Calculated properties

According to HSE06, an O vacancy near the o-HfO2(100)/a-SiO2 interface (at a depth of 1.8 Å inside the orthorhombic HfO2, measured from interface 1, with 3 Hf nearest neighbours) (remark: one site in one model; a metastable level; the defect moves or rebonds away from this site; this method missed its lab check) has a Fermi energy, from the orthorhombic HfO2 VBM, at which charge states +2 and +1 are equally stable of 5.98 eV, a (+2/+1) transition level below the conduction band minimum of orthorhombic HfO2 of 0.05 eV, a trap energy ET − EV for the +2/+1 transition, with respect to the a-SiO2 valence band of 6.55 eV, an EC − Et (+2/+1, a-SiO2) of 0.93 eV and a Fermi energy, from the orthorhombic HfO2 VBM, at which charge states +2 and -2 are equally stable of 4.98 eV.
According to B3LYP-D4/C-PCM with no outer waters, [TeO(C2HO4)2(OH)3]⁻ in aqueous solution (octahedral, singlet, ligand bound by 2 carboxyl O, protonated at carboxyl O ×2; ligand, in any protonation state: oxalate) has a d_min(Te–O_carboxyl) of 2.173 Å, a greatest interatomic distance between tellurium and a carboxyl oxygen bonded to it of 2.198 Å, a d(Te–O_oxo) of 1.836 Å, a smallest Te–O bond length to a hydroxido ligand of 1.952 Å and a d_max(Te–OH) of 1.962 Å.
According to PBEsol, BaZrO3 (Pm-3m) (cubic perovskite structure) has a lattice parameter along the a axis of 4.182 Å.
According to LAK on r2SCAN geometries, an O atom (bonded to 2 Ga and 1 Zn; 2.51 Å from the defect) at interstitial H (charge -1; as H on metal; nearest metals Zn at 1.7 Å, Ga at 1.7 Å, Zn at 2.6 Å, Ga at 3.2 Å and In at 3.3 Å) in amorphous phase of In-Ga-Zn-O with 1:1:2 cation stoichiometry (remark: such values missed their lab check; a learned potential made the glass; usually not the lowest form at this charge; includes a lasting rearrangement of the glass) has an oxygen-17 quadrupolar coupling C_Q of 5.01 MHz.
According to r2SCAN ΔSCF on r2SCAN+rVV10 geometries, a surface Ga atom (bonded to 3 N, and to N of the adsorbate; level with the adsorbate-free surface's top heavy atom) beside intact adsorbed SiMe3(NMe2) on clean GaN(10-10) surface (1.01 nm⁻² coverage) (remark: its lab check passed, but had no case like this; its calibration, in a metal, may not carry over; at best metastable, as a reacted form is lower) has a Ga 2p3/2 core ionization energy (relative to the vacuum level of the surface with no adsorbate, calibrated using one experimental peak) of 1121.83 eV.
According to RPBE ΔSCF on r2SCAN+rVV10 geometries, a surface Co atom (bonded to 7 Si, and to Cl of the adsorbate; 0.5 Å below the adsorbate-free surface's top heavy atom; one of 2 alike) beside intact adsorbed MoCl5 on clean Si-Co-Si trilayer-terminated CoSi2(111) (0.91 nm⁻² coverage) (remark: its lab check passed, but had no case like this; at best metastable, as a reacted form is lower) has a Co 2p3/2 chemical shift referenced to the substrate's own Co 2p3/2 line of -0.28 eV.
At the r2SCAN + T-matrix and Boltzmann transport level, Si-site Y in 4H-silicon carbide (4H polytype, quasi-cubic Si site, q = 0, spin moment 1 μB, defect density 1e20 cm⁻³) (remark: this method missed its lab check; leaves out scattering by the defect's spin or reorientation; rough, as its electronic state depends on the k-points) shows a mean phonon-defect scattering rate τ⁻¹ at a frequency of 2 THz of 3.3 ns⁻¹, a mean phonon-defect scattering rate τ⁻¹ at a frequency of 3 THz of 400 ns⁻¹, a mean phonon-defect scattering rate τ⁻¹ at a frequency of 4 THz of 320 ns⁻¹, a mean phonon-defect scattering rate τ⁻¹ at a frequency of 6 THz of 77 ns⁻¹, a mean phonon-defect scattering rate τ⁻¹ at a frequency of 8 THz of 92 ns⁻¹ and a mean phonon-defect scattering rate τ⁻¹ at a frequency of 12 THz of 100 ns⁻¹.
At the LAK on r2SCAN geometries level, an In atom (bonded to 5 O; to 6 O without the defect; 2.36 Å from the defect) at an O vacancy (charge 0; the missing O was bonded to 3 In and 1 Zn; nearest metals In at 1.6 Å, In at 2.1 Å, In at 2.4 Å, Zn at 2.7 Å and In at 3.7 Å) in a-In-Zn-O (cation ratio In:Zn = 2:1) (remark: such values missed their lab check, which had only other elements; a learned potential made the glass; it may ionize in a larger cell) shows a C_Q (e²qQ/h) of ¹¹⁵In of 225 MHz.
According to r2SCAN+rVV10, a 4-atom In cluster on bare WC(0001), ending in W (lowest form found, unreacted with the surface) (remark: this method missed its lab check; a larger cell may hold a lower, longer shape) has a binding energy per atom relative to isolated adatoms (positive = bound) of 0.39 eV, a detachment energy of one atom to an isolated adatom of 0.61 eV, an average binding energy per atom of the supported cluster, free-atom reference (positive = bound) of 3.41 eV and a fragmentation energy, N → 2 + 2 atoms, both fragments adsorbed of 0.82 eV.
At the ωB97M-V//r2SCAN+rVV10 level, CF2/TiO2-terminated tetragonal SrTiO3(001) (clean) (coverage 0.83 per nm², reacted: split into CF (on O and Ti) and F (on Sr and Ti), 1 C-F bond opened) (remark: not checked against measurements; the real surface's reconstruction is left out; other products may be lower) shows an adsorption energy of the reacted state relative to the gas-phase molecule (negative if exothermic) of -3.48 eV.
At the HSE06-D3(BJ) on r2SCAN+rVV10 geometries level, a bilayer of SnSSe (Se-Sn-S from the bottom) on SnSSe (S-Sn-Se from the bottom) midway between AbC AbC and AbC BcA stacking (sites lettered from the bottom, anions in capitals) (remark: not checked against measurements; sensitive to the layer spacing, which this method didn't relax) shows an E − E(AbC AbC) of 31.79 meV per unit cell.
At the PBEsol on rescaled r2SCAN geometries level, one phosphorus atom captured by a single vacancy in Ti (titanium) (P63/mmc) (P coordinated by 12 Ti, vacancy formation energy included, P referenced to gas-phase P2) (remark: not checked against measurements) shows an E_sol (no ZPE) of -3.14 eV and a zero-point-corrected dissolution energy (zero-point term from r²SCAN) of -3.13 eV.
According to PBEsol on r2SCAN+rVV10 geometries, a short-circuited NiAl(001)/Zn0.67Mg0.33O(0001)/NiAl(001) capacitor with a wurtzite film and Al-terminated electrodes (8 cation planes, zigzag-chain ordered alloy of the minority cation, CsCl-type NiAl clamped to the film's in-plane lattice parameter, single-domain film) (remark: not checked against measurements; an interface reacted; sensitive to the k-mesh; carriers spilled into the film in r2SCAN+rVV10, so barriers and fields reflect a pinned band edge, not the interface) has an electric field in the film perpendicular to the interfaces (positive in the polarisation direction) of 1.6 MV/cm.
At the B3LYP-D4/C-PCM level, the seventh transition state in the aqueous cleavage of the Si-N bond of Si(NH2)3-NHSi(OH)3 (a cluster model of silicon nitride) by HF with H3O⁺ (3 further explicit waters, etchant at 1 mol/L, its parts already together, associative path; at this point: Si-N breaks) shows a silicon–nitrogen separation along the bond to the leaving group of 2.802 Å and an absolute value of the imaginary frequency of 82 cm⁻¹.
At the optB86b-vdW on r2SCAN geometries level, Zn migration by the vacancy mechanism in Ti2AlC (P63/mmc) (on Al's site, paired with a vacancy of Al) (remark: the same calculation in r2SCAN missed its lab check) shows an activation energy for diffusion with a frozen-in vacancy concentration of 0.75 eV.
According to LDA on r2SCAN+rVV10 geometries, a free-standing (001) film of 6 cation layers cut from polar orthorhombic (Pca21) ZrO2 (polar axis c, 1×2 cell, with 2 × (OH⁻ added on the positive face and H⁺ added on the negative face), doped with 2 In for Zr and 1 O vacancy per 53 Å² cell, dopants in the outermost cation layer at the polarization's negative face) (remark: not checked against measurements; sensitive to the arrangement of H) has a Δ[E_vac(+P face) − E_vac(−P face)] on doping of -0.14 eV.
According to PBE0-D3(BJ)/SMD//B3LYP-D4, SiH(GeH3)2-H + H2O2 + HF in water, oxidation at the Si-H bond (cluster model of SiGe) (extra explicit H2O: 3, etchant: 1 M and preassociated, oxidation: multistep) (remark: this method missed its lab check) has a ΔG of the reactant complex vs. separated reactants (25 °C) of 23.2 kJ/mol, a G(TS1) − G(separated reactants) for Si–O bond formation with H transfer at 25 °C of 135.2 kJ/mol, a Gibbs free energy change for forming the intermediate adduct from the separated reactants at 25 °C of 102.4 kJ/mol, a ΔG(TS2) vs. separated reactants (H–O forming, Si–H and O–O breaking, 25 °C) of 130.5 kJ/mol and a Gibbs free energy change from the separated reactants to the product complex at 25 °C of -389.2 kJ/mol.
At the r2SCAN+rVV10 level, a two-layer ZrSSe on PtSe2 heterostructure in the AbC BaC stacking, with Se-Zr-S sequence from the bottom in the top layer (stacking sequence read from the bottom up, capital letters denote anions, lattice-matched by strain) (remark: not checked against measurements) shows a valence band maximum with respect to the top-side vacuum level, at 0.21 of the Γ→K distance of -5.868 eV, a fraction of the VBM state localized on layer 1 from the bottom of 81 %, a fraction of the VBM state localized on layer 2 from the bottom of 19 %, a conduction band minimum at M relative to the top vacuum level of -5.187 eV, a proportion of the conduction-band-edge state localised in layer 1 from the bottom of 1 % and a proportion of the conduction-band-edge state localised in layer 2 from the bottom of 99 %.
At the r2SCAN level, Si-site Nb in NiSi (nickel monosilicide) (Pnma) shows a QTAIM atomic charge q(Nb) of 1.28 e, a magnetic moment on the Nb atom of 0 μ_B, a V_rel of 6.4 Å3, a minimum Nb-Ni distance of 2.40 Å and a minimum Nb-Si distance of 2.72 Å.
According to HSE06 ΔSCF, an O atom (bonded to 1 Zn at 1.91 Å and 2 In at 2.10 to 2.23 Å; 2.7 Å from the defect's centre; 1.5 Å into the amorphous InGaZnO4 from the interface) at Cu on Ga's site with added H (charge 0; spin moment 1 μB; 3.6 Å into the amorphous InGaZnO4 from the interface) in a stack of amorphous SiO2 on amorphous InGaZnO4 (model 2) (remark: atoms' shifts narrowly missed their lab check; one small model of the interface; the mean of any spin-split line; a lower structure may be missing) has an O 1s core-level shift (CLS) referenced to the same atom in the defect-free cell of -0.58 eV.
At the binary-encounter-Bethe (BEB) theory on G0W0 levels//ωB97X-D3(BJ) level, gaseous CoHCl2 (name: dichlorohydridocobalt) (remark: not checked against measurements) shows a peak total electron-impact ionisation cross-section of 10.1 Å² and an electron impact energy at maximum σ_ion of 82 eV.
At the HSE06 on r2SCAN geometries level, an In atom (neighbours O at 2.11, 2.15, 2.15 and 2.27 Å; H at 1.83 Å; nearest metal Zn at 3.12 Å; 1.83 Å from the defect) at an O vacancy holding one H (charge +1; as H on metal; the missing O was bonded to 3 In; nearest metals In at 2.0 Å, In at 2.3 Å, In at 2.3 Å, Zn at 3.0 Å and In at 3.4 Å) in a-In-Zn-O (cation ratio In:Zn = 5:1) (remark: such values missed their lab check, which had only other elements; a learned potential made the glass) shows a C_Q (e²qQ/h) of ¹¹⁵In of -182 MHz and an asymmetry parameter η of the electric field gradient tensor of 0.71.
According to LAK on r2SCAN geometries, an In atom (bonded to 5 O; 3.55 Å from the defect) at an O vacancy holding one H (charge +1; as H on metal; the missing O was bonded to 4 In; nearest metals In at 2.1 Å, In at 2.1 Å, In at 2.4 Å, In at 2.5 Å and In at 3.5 Å) in amorphous In2O3 (remark: such values missed their lab check, which had only other elements; a learned potential made the glass) has a C_Q (e²qQ/h) of ¹¹⁵In of 230 MHz.
At the r2SCAN on r2SCAN+rVV10 geometries level, a surface O atom (bonded to 2 Al, and to Si of the adsorbate; 0.3 Å above the adsorbate-free surface's top heavy atom) beside intact adsorbed SiH3Cl on pristine α-Al2O3(0001) (0.73 nm⁻² coverage) (remark: partly dissociated, with a bond stretched by over 18%; at best metastable, as a reacted form is lower; a bond of the surface opens) shows a Bader atomic charge q(O) in the electronic ground state of -1.67 e and a Bader charge on O in the core-hole state, including the charge of the hole of -0.97 e.